HSE06+rVV10 on r2SCAN+rVV10 geometries predicts that an isolated Nb atom on unsupported graphene with a divacancy whose rim has 4 C sites occupied by O (remark: the same calculation in r2SCAN+rVV10 missed its lab check) has a transition-state energy relative to the isolated atom, for passage through the sheet of -2.78 eV and an energy at the top of the pass-through path measured from the adatom state on the pristine monolayer of -1.58 eV.